| formula | system | theory | remark | result |
|---|---|---|---|---|
| Zn2SnO4 (P4122) with Mo on 6.25% of the Sn sites (7.7×10²⁰ cm⁻³) | periodic array of neutral dopants, at the undoped r2SCAN lattice, no spin-orbit coupling | TASK on r2SCAN geometries | not checked against measurements; one dopant per cell can't show mixed charge states | host-band free-carrier density normalised to the dopant density 0.00 |
| heavily germanium-doped ZnO (P63mc, 6.25% of the zinc replaced, 2.6×10²¹ dopant atoms/cm³) | periodic neutral dopants, r2SCAN lattice of the undoped material, dopant site symmetry m, SOC not included | LAK on r2SCAN geometries | not checked against measurements; one dopant per cell can't show mixed charge states | host-band free-carrier density normalised to the dopant density 0.00 |
| heavily scandium-doped AlN (P63mc, 2.78% of the aluminum replaced, 1.3×10²¹ dopant atoms/cm³) | periodically repeated neutral dopants, lattice constants fixed at the undoped r2SCAN values, no SOC | HSE06 on r2SCAN geometries | not checked against measurements | host-band free-carrier density normalised to the dopant density 0.00; theoretical bandgap of the undoped material 5.582 eV; theoretical E_LUMO − E_HOMO of the doped cell over the sampled k-points 5.637 eV |
| 4H-SiC (P63mc) with a substitutional Zn concentration of 1.3×10²¹/cm³ (2.78% of C lattice sites) | neutral dopants periodically arranged on hexagonal sites (4 Si neighbors, symmetry 3m), undoped lattice constants from r2SCAN, SOC omitted | HSE06 on r2SCAN geometries | not checked against measurements; another form is close in energy, and other methods may prefer it; one dopant per cell can't show mixed charge states | host-band free-carrier density normalised to the dopant density 0.00 |